DFT results

We ran r2SCAN+rVV10 on AlCrS3 in P3m1 (remark: the magnetic order is undecided) and found that its max. atomic moment is 2.78 μ_B, its net magnetization is 0.36 T and its FM stabilisation energy against the most favourable competing order is 0.0 meV per magnetic atom.
We ran the study of doping limits (r2SCAN, against HSE06's band edges) on CdTeO4 in Pbcn and found that its lowest Fermi level attainable by p-type doping, referenced to the VBM is 1.43 eV.
Measurements on In2O3 (Ia-3) find an electronic permittivity of 4.6 (bixbyite). When bixbyite indium oxide is calculated with r²SCAN, the r2SCAN electronic dielectric constant is 4.32.
We ran r2SCAN+rVV10 on Cs$_2$Cu$_3$Au$_3$S$_4$ in P$\bar{1}$ and found that its enthalpy of formation is -0.56 eV per atom.